Calculated properties

PET-MAD-S 1.6 (machine-learned potential) run on BaHfSe3 (I4/mcm) finished: C44 = 23.67 GPa, ν_VRH = 0.292, longitudinal sound velocity v_l (polycrystalline) = 4.012 km/s, transverse elastic wave velocity in the polycrystal = 2.174 km/s, Debye characteristic temperature from elastic data = 238.0 K
HSE06+BSE run on N (nitrogen) (P6_3/mmc), under an applied pressure of 0.5 GPa finished: binding energy E_b of the lowest-energy direct exciton = 5.785 eV, optical gap (lowest bright exciton) = 7.379 eV, strong-absorption onset (α = 10 μm⁻¹) = 7.232 eV, spectral reflectance at 589 nm = 2.954 %, n(589 nm) = 1.415 [experimental value: N2 (solid) at ambient pressure: refractive index 1.22 (at 488 nm, 60 K)]
GLLB-SC run on Mg2Pb2SSe3 (P3m1) finished: calculated E_gap = 2.71 eV
SevenNet-0 (machine-learned potential) run on Sc3Ga (Pm-3m) finished: volume = 21.3 Å3/atom
PBEsol+DMFT run on Ni5CdP (P4/mmm) finished: calculated E_gap = 0.00 eV
PET-OMat-S (machine-learned potential) run on MgZn3STe3 (Amm2) finished: Voigt–Reuss–Hill shear modulus = 17.90 GPa, polycrystalline Young's modulus (Hill) = 47.03 GPa, ν_VRH = 0.314, longitudinal sound velocity v_l (polycrystalline) = 3.765 km/s, transverse elastic wave velocity in the polycrystal = 1.962 km/s, Debye characteristic temperature from elastic data = 214.3 K
PET-OMAD-S (machine-learned potential) run on Cs2NaZnF6 (Fm-3m), -1% (111) biaxial strain finished: elastic strain energy = 0.795 meV per atom, average in-plane stress (tensile positive) = -0.789 GPa
HSE06 run on Zn2HgTe3 (P1), +2.4% [001] uniaxial strain, lateral dimensions fixed finished: calculated smallest direct gap = 0.712 eV, elastic strain energy = 3.953 meV per atom, σ_uniaxial (tensile > 0) = 1.855 GPa
LAK run on Ba2PdO3 (Immm) (remark: doubtful: it includes the strain energy of another functional's geometry) finished: E_f = -2.27 eV/atom
HSE06+D3 run on OsO4 (osmium(VIII) oxide) (I-42m), under an applied pressure of 4 GPa finished: calculated smallest direct gap = 4.539 eV, direction-averaged hole mass m_h (harmonic mean) = 3.319 m_0
PBE0@PBE run on Y4HfZr3O14 (R-3m), -3% (0001) biaxial strain finished: calculated E_gap = 5.22 eV
SOGGA11 run on Zr2FeIn3 (P6_3/mmc), same cell size and shape as Zr2FeAl3 finished: net magnetic moment μ = 0.10 μB per atom
r2SCAN run on CaCdAl4Ge2 (R-3m), same cell size and shape as CaCuAl4Ge2 finished: mean density of states in a window of roughly ±0.2 eV centred on E_F = 0.184 states/eV per atom
PBEsol run on L12 TiIr3 (Pm-3m), under an applied pressure of 2 GPa finished: C44 = 260.1 GPa, ν_VRH = 0.262, longitudinal sound velocity v_l (polycrystalline) = 5.660 km/s, transverse elastic wave velocity in the polycrystal = 3.215 km/s, Debye characteristic temperature from elastic data = 441.4 K
PBEsol run on In2TeSe (Fmmm), -1.5% (010) biaxial strain finished: volume = 28.0 Å3/atom
SCAN run on BeCd3TeS3 (Amm2) finished: volume = 24.4 Å3/atom